DFT results

Within r2SCAN+rVV10, the reaction Ga(CH3)3(g) → Ga(CH3)2* + CH3* (dissociative adsorption; Ga(CH3)2 goes to the As atom and CH3 to the Ga atom) at two bonded surface atoms (bare Ga and bare As) on clean GaAs(110) surface under +3.0% in-plane strain (1.44 nm² surface cell) is found to have a change in zero-point energy on adsorption, before reaction of 0.03 eV and a zero-point vibrational energy (ZPVE) correction to the reaction energy of the product relative to the separated reactants of 0.05 eV.
The ligand transfer F* + AlCl(CH3)2 → Cl* + AlF(CH3)2, which hands Cl to a top Sn atom (originally bonded to 5 O and 1 F) on fluorinated rutile SnO2(110), with 9.3 F per nm² (1.29 nm² cell) was studied in r2SCAN+rVV10 (remark: its electronic state is in doubt; sensitive to the slab's thickness), where its ZPVE correction to the adsorption energy before reaction equals -0.03 eV.
The reaction O-H* + Ni(iPr-amd)2 → O-Ni(iPr-amd)* + HiPr-amd (first ligand exchange; iPr-amd = N,N'-diisopropylacetamidinato) on α-cristobalite SiO2(101) with 4.9 single silanols per nm² (1.63 nm² cell) was studied in r2SCAN+rVV10, where its change in zero-point energy on adsorption, before reaction equals 0.04 eV and its zero-point energy correction to the reaction energy from the separated reactants to the separated products equals 0.05 eV.
Within r2SCAN+rVV10, the etch step F2(g) → F (on a further Si) + F (on the site's own Si), with the surface's Si-Si (the named bond) parted (the first reaction of F2 near the Si-Si back bond of (*O)(*Si)(*SiF)SiF; O inserted in one of its back bonds) on F/Si(100)-(2×1) with F-Si-Si-F dimers (1.18 nm² surface cell) is found to have a change in zero-point energy upon adsorption, before reaction of 0.01 eV and a change in zero-point energy from the separated reactants to the product of 0.04 eV.
The etch step (*GeCl)(*Si)2SiCl + H(g) → Si-H-Si, with the radical bridging the two atoms whose bond has parted (H• breaking the Si-Si back bond) on Si0.5Ge0.5(100)-(2×1) with one Cl per dimer atom (initial Si coordination: Cl at 2.05, Si at 2.35, Si at 2.36, Ge at 2.47 Å, lateral cell area 1.22 nm²) was studied in r2SCAN+rVV10 (remark: one random arrangement of the alloy), where its ZPVE correction to the adsorption energy before reaction equals 0.03 eV.
The ligand transfer O* + SOF2 → O-SOF* + F*, which hands F to a top Mg atom (originally bonded to 5 O) on pristine MgO(100) surface (1.41 nm² surface cell) was studied in r2SCAN+rVV10, where its ZPVE correction to the adsorption energy before reaction equals 0.04 eV.
The ligand transfer F* + HCOOH → HCOO* + HF, which hands HCOO to a top Al atom (originally bonded to 6 F) on six-coordinate site of α-AlF3(01-12) (1.92 nm² surface cell) was studied in r2SCAN+rVV10, where its ZPVE correction to the adsorption energy before reaction equals 0.09 eV and its zero-point energy correction to the reaction energy, from separated reactants to separated products equals -0.03 eV.
The reaction BH3(g) + Cl* → BH2* + HCl(g) (exchange with a surface group; the two bonds swap partners) at a surface Ge atom on (110) face of germanium capped with chlorine atoms (1.36 nm² surface cell) was studied in r2SCAN+rVV10 (remark: includes the strain of a crowded layer), where its change in zero-point energy on adsorption, before reaction equals 0.08 eV and its zero-point energy correction to the reaction energy from the separated reactants to the separated products equals 0.04 eV.
The reaction Zr(NMe2)4 → Zr(NMe2)3* + NMe2* (dissociative adsorption) on bare α-Al2O3(0001) (1.37 nm² cell) was studied in r2SCAN+rVV10, where its ZPE contribution to the adsorption energy of the intact reactant equals 0.06 eV.